Calculated properties

1. gas-phase reaction Zr(NHtBu)(OMe)3 → Zr(NH2)(OMe)3 + Me2C=CH2: transition-state theory on CCSD(T)//PBE0-D3(BJ) (remark: not checked against measurements) base-10 logarithm of the high-pressure limiting rate constant (in s⁻¹) at 200 °C -18.7, base-10 logarithm of the high-pressure limiting rate constant (in s⁻¹) at 300 °C -13.1, base-10 logarithm of the high-pressure limiting rate constant (in s⁻¹) at 400 °C -9.1
2. monoclinic GaInO4Zn [P2/m, No. 10], N at an interstitial site (N_i), Ga and Zn ordered in rows, charge +2, spin 1/2, about Cs symmetry, nucleus: In with 6 O at 2.11 to 2.23 Å, 4.46 Å from the atom with the most spin, mean of 2 alike: HSE ∫(ρ↑ − ρ↓) dV over the atom's Voronoi cell 0.000 electrons
3. Y+Ta co-substituted Hf0.5Zr0.5O2 with the tetragonal P42/nmc structure (cation-site fractions: 12.5% Y, 12.5% Ta), zero pressure, one Hf12Zr12Y4Ta4O64 SQS: HSE (remark: not checked against measurements) calculated band gap (counting any defect levels) 5.47 eV
4. HfO2 [Pca21], N on O's site next to a vacancy of O, in its lowest form at each charge: HSE (remark: not checked against measurements) relaxation volume in charge state +1 with the Fermi level at the valence band maximum 1.3 Å³, trace of the relaxation volume tensor for q = +1, EF at the CBM 2.7 Å³, strain derivative of the defect formation energy, dE_f/dε, for biaxial tension in the (001) plane, q = +1, EF at the VBM 38 meV/%, slope of defect formation energy vs. tensile strain, uniaxial stress along [100], charge +1, Fermi level at the valence band edge 9 meV/%
5. bond-breaking step MoO2Br2* → MoOBr2* + oxygen adatom on molybdenum (110) with a preadsorbed CH3 density of 7.1 nm⁻², 1.12 nm² of surface per periodic cell: harmonic transition-state theory on RPBE//rev-vdW-DF2 (remark: may be too fast, as any rise to the separated fragments isn't counted) log10 of the rate constant of the forward reaction in s⁻¹ at 200 °C 3.7, log10 of the rate constant of the forward reaction in s⁻¹ at 300 °C 5.3, log10 of the rate constant of the forward reaction in s⁻¹ at 400 °C 6.4, log10 of the unblocked reaction probability per gas-surface encounter at 300 °C (no blocking by the layer) -9.9
6. F-terminated Si(100)-(2×1), one F per dimer atom, etch step (*Si)2(*SiF)Si• + HBr(g) → (*Si)2(*SiF)SiBr + H(g) (the dangling bond taking Br from HBr), simulation cell with a 1.18 nm² cross-section parallel to the surface: r²SCAN+rVV10 (remark: not checked against measurements) adsorption energy before reaction (negative if bound) -0.30 eV, ΔEr from isolated reactants to desorbed products 0.33 eV, energy change from the separated reactants to the products as adsorbed, desorption not included 0.29 eV, desorption energy of the volatile product 0.04 eV
7. am-Ga2O3, O atom (bonded to 3 Ga; to 4 Ga without the defect; 1.69 Å from the defect) at an O vacancy (charge +2; the missing O was bonded to 3 Ga; nearest metals Ga at 1.7 Å, Ga at 2.0 Å, Ga at 2.0 Å, Ga at 3.0 Å and Ga at 3.5 Å): HSE06 on r²SCAN geometries (remark: such values missed their lab check; a learned potential made the glass; includes a lasting rearrangement of the glass) ¹⁷O quadrupolar coupling constant C_Q 5.96 MHz
8. hydroxylated m-ZrO2(-111), bridging OH coverage 4.5 nm⁻², reaction Ru(tmm)(CO)3 → RuC7H6O3* (in which its C bonds to the surface's O; Ru(tmm)(CO)3 = tricarbonyl(trimethylenemethane)ruthenium), cell footprint 1.33 nm²: ωB97M-V//r²SCAN+rVV10 (remark: not checked against measurements) E(adsorbed products) − E(separated reactants), with the surface annealed -0.53 eV
9. surface reaction Si(CH3)(OC(CH3)(CHC(CH3)(O)))(ads) → SiOC(CH3)(CHC(CH3)(O))(ads) + CH3(ads) on Ru(0001): rev-vdW-DF2 (remark: this method missed its lab check) intrinsic activation energy of the surface step, from the adsorbed reactant 1.42 eV
10. organosilicate glass (SiCOH) with CH2 as a quarter of its bridges (modelled as Si32C16O48H32), reaction Si-C + HCl → Si-Cl + H-C of one molecule with one Si-C bond, at one 1.84 Å bond picked as typical, with the attacked Si bonded to 3 O and 1 C, and the leaving C to 2 H and 2 Si at angles of 105°, 106° and 132° to the bond, at the transition state: r²SCAN+rVV10 (remark: the glass is a bond-switching model) atoms-in-molecules (AIM) charge on the Si undergoing attack 3.14 e, leaving C Bader charge -1.07 e, net Bader charge on the reacting molecule's Cl -0.75 e, Bader charge q(H) of the transferred atom 0.16 e
11. the aqueous cleavage of the Si-N bond of Si(NH2)3-N(SiH3)2 (a cluster model of silicon nitride) by HF2⁻, 3 further explicit waters, etchant at 1 mol/L, associative path: PBE0-D3(BJ)/SMD//B3LYP-D4 (remark: this method missed its lab check) free energy of the pre-reaction complex with respect to the isolated reactants at 25 °C 18.8 kJ mol⁻¹, activation free energy from the separated reactants to the first transition state (Si–F bond formation) at 25 °C 42.5 kJ mol⁻¹, free energy ΔG of the reaction intermediate referenced to infinitely separated reactants (adduct, 25 °C) -7.7 kJ mol⁻¹, ΔG_TS2 (Si-N breaking + H transfer, T = 25 °C, relative to the free reactants) 73.3 kJ mol⁻¹, Gibbs free energy change from the separated reactants to the product complex at 25 °C -23.9 kJ mol⁻¹
12. thermal ALD, film: CoSi, starting surface: CoSi(100), mixed Co/Si termination, pulse sequence: Co2(CO)8, SiH3N(CH3)2, doses: 10 Pa for 2 s then 100 Pa for 10 s, with 5 s purges: a mean-field microkinetic model on r²SCAN+rVV10//rev-vdW-DF2 (worse than guessing on published processes) (remark: this model missed its lab check; growth from the precursor alone may be false; the model has no sink for the precursor's carbon, so any that stays limits growth; saturation is unsure, as dense layers rebuild the surface; the slab's lower magnetic state isn't used; no growth of CoSi, with solid SiC favoured; that may be false, as this functional puts deposition too far uphill) net Co GPC at 100 °C 0.00 atoms/nm², net Si GPC at 100 °C 0.00 atoms/nm²
13. bare W(110) slab, hexafluoroacetylacetone (enol) adsorbed, cell footprint 1.13 nm²: transition-state theory on optB88-vdW//r²SCAN+rVV10 (remark: not checked against measurements) activation energy for molecular desorption from the Arrhenius equation at 250 °C 3.18 eV, log10 of the first-order rate constant for molecular desorption in s⁻¹ at 150 °C -17.8, log10 of the first-order rate constant for molecular desorption in s⁻¹ at 250 °C -10.5, log10 of the first-order rate constant for molecular desorption in s⁻¹ at 350 °C -5.6, log10 of the first-order rate constant for molecular desorption in s⁻¹ at 450 °C -2.1
14. NH3* decomposition to NH2* + H* over Ir(111) in the presence of coadsorbed ethylcyclopentadienyl (EtCp) at 1.9 nm⁻², 1.61 nm² of surface per periodic cell: RPBE//rev-vdW-DF2 (remark: not checked against measurements) surface reaction energy ΔE, each adsorbate in its own cell 0.26 eV
15. bare Cu(111), reaction NMe3 → C3H8N* + H* (by C-H scission; NMe3 = trimethylamine), 0.88 nm² cell: r²SCAN+rVV10 (remark: this method missed its lab check on barriers) reaction barrier from the adsorbed state 1.19 eV, apparent activation energy relative to the separated reactants 0.15 eV
16. gas-phase dissociation BMe2(SiCl3) → BMe2 + SiCl3: PBE0-D3(BJ)//ωB97X-D3(BJ) (remark: not checked against measurements) bond dissociation energy D_0 3.70 eV
17. clean α-Al2O3(0001) surface, etch step *OH + *OH → *O + H2O(g) (H2O forming from OH and a neighbouring OH; once the site has reacted with 2 HF), simulation cell with a 1.37 nm² cross-section parallel to the surface: HSE06-D3(BJ)//r²SCAN+rVV10 (remark: not checked against measurements; the initial surface may have a lower form) energy of reaction with the products at infinite separation 2.82 eV, reaction energy to the adsorbed products, before desorption 1.48 eV
18. amorphous phase of In-Ga-Zn-O with 3:1:2 cation stoichiometry, Ga atom (bonded to 4 O at 1.84 to 1.91 Å), pristine, quenched model 3: r²SCAN (remark: such values missed their lab check; a learned potential made the glass; the sign means little, as η is near 1) ⁷¹Ga quadrupole coupling constant (C_Q) -14.5 MHz, quadrupolar asymmetry parameter ηQ 0.94
19. amorphous In-Ga oxide (In:Ga = 3:1), Ga atom (bonded to 5 O at 1.84 to 2.16 Å), defect-free, quenched sample 4: LAK on r²SCAN geometries (remark: such values missed their lab check; a learned potential made the glass) ⁷¹Ga quadrupole coupling constant (C_Q) -21.7 MHz
20. reaction Pt(CH3)3Cp(g) + SiH3N(CH3)2(g) → PtSi(s) + CpH(g) + CH3NCH2(g) + 3/2 C2H4(g) + 3 H2(g): ωB97M(2) with measured sublimation enthalpies and rev-vdW-DF2's formation energy of the solid (remark: the same calculation in ωB97M-V missed its lab check) ΔHr at 298 K 0.00 eV
21. diffusion of the Sc vacancy along the coincidence interface of Al3Sc(111) with Ti(0001), 1:4 surface unit cells, twist angle 0°, in-plane strain in Ti of -1.6% and -1.6%: r²SCAN (remark: this method missed its lab check; an idealized interface) energy of the defect at the boundary minus that of the same defect in bulk Al3Sc -0.04 eV
22. α-AlF3, Ni at an interstitial site (Ni_i): r²SCAN Bader charge of the Ni atom in charge state +2 1.49 e, Bader charge of the Ni atom in charge state +1 0.84 e, Bader charge of the Ni atom in charge state 0 0.17 e, Bader charge of the Ni atom in charge state -1 -0.59 e, Bader charge of the Ni atom in charge state -2 -1.14 e
23. polar Pca2₁ phase of HfO2 with 12.5 cat.% Cr and compensating vacancies on 3.12% of O sites, zero pressure, one Hf28Cr4O62 SQS: DFT-LDA (remark: not checked against measurements) lattice parameter a 5.151 angstrom, b-axis lattice constant 4.947 angstrom, lattice parameter c 4.993 angstrom
24. one Ta atom on free-standing monolayer 1T-ZrS2 with one S vacancy in the upper face: r²SCAN+rVV10 (remark: this method missed its lab check; may not be converged) ETS (through-sheet penetration, free atom = 0) -3.99 eV, transition-state energy of through-layer migration, bulk tantalum as reference 4.32 eV, energy relative to an adatom on the pristine sheet at the transition state for passing through 1.80 eV
25. amorphous SiO2 with 4.1 OH per nm², carrying the product of O-H* + Ru(EtCp)(dmpd) → O-Ru(EtCp)* + Hdmpd, reaction Ru(EtCp)* + H2 → RuH* + EtCpH, cell footprint 1.45 nm²: HSE06-D3(BJ)//r²SCAN+rVV10 (remark: not checked against measurements; a structure isn't fully relaxed; one patch of a glass that a learned potential made; the precursor's own reaction is doubtful; the reference surface isn't in its lowest form; the reference surface relaxed to a lower form; the slab has a lower form) overall energy change of reaction from isolated reactants to isolated products 3.65 eV, E_des of the gaseous product 3.64 eV
26. the gas-phase ion-pair formation e⁻ + MnH(CO) → MnH⁻ + CO⁺ + e⁻: CCSD(T)//ωB97X-D3(BJ) (remark: not checked against measurements; spin-contaminated) thermodynamic threshold energy at 0 K 13.67 eV
27. wurtzite-type AlN containing Zr at 6.25% of cation sites and charge-balancing cation vacancies at 2.08% of cation sites, (0001) film, +2% biaxial strain, one Al44Zr3N48 SQS: GGA-PBEsol (remark: the same calculation in r2SCAN+rVV10 missed its lab check) thickness-mode electromechanical coupling coefficient kt² 20.0 %
28. anatase TiO2(101) fluorinated to 10.3 F per nm², ligand transfer F* + TiCl4 → Cl* + TiFCl3, which hands Cl to a top Ti atom (originally bonded to 4 O and 2 F), simulation cell with a 1.16 nm² cross-section parallel to the surface: transition-state theory on rev-vdW-DF2//r²SCAN+rVV10 (remark: r2SCAN+rVV10 missed its lab check on barriers; a lower path may exist) log10(rate/s⁻¹) per free site, from the gas at 1 Torr and 150 °C -6.2, log10(rate/s⁻¹) per free site, from the gas at 1 Torr and 250 °C -4.9, log10(rate/s⁻¹) per free site, from the gas at 1 Torr and 350 °C -3.9, base-10 logarithm of the forward rate constant in s⁻¹ at 150 °C, with the adsorbed state as the initial state 2.0, base-10 logarithm of the forward rate constant in s⁻¹ at 250 °C, with the adsorbed state as the initial state 3.9, base-10 logarithm of the forward rate constant in s⁻¹ at 350 °C, with the adsorbed state as the initial state 5.1
29. clean Si0.5Ge0.5(001)-2×1, band of the symmetric Ge-H stretch of GeH3 bonded to Si (one mode per cell) at the reacting site after the step GeH4(g) → GeH3* + H* (at the two atoms of one dimer (bare Si and bare Si)), 2.5 nm² cell: rev-vdW-DF2 (remark: the product may have lower forms) ν̃_harm 2028 1/cm
30. gas-phase ion-pair formation e⁻ + WF5(NEtMe) → WF4(NEtMe)⁺ + F⁻ + e⁻: ωB97M-V//ωB97X-D3(BJ) (remark: not checked against measurements) thermodynamic threshold energy at 0 K 8.83 eV
31. gaseous BF3(thf)⁺, doublet, in loosely held pieces, cation of: trifluoro(tetrahydrofuran)boron: ωB97X-D3(BJ) shortest d(B–F) 1.301 angstrom, r(B-O) 3.797 angstrom
32. H2* + F* → HF* + H* on the mixed aluminum–rhodium-terminated (110) surface of RhAl: r²SCAN+rVV10//rev-vdW-DF2 (remark: the same calculation in rev-vdW-DF2 missed its lab check) ETS − EIS, with the reactants adsorbed separately as the initial state 0.76 eV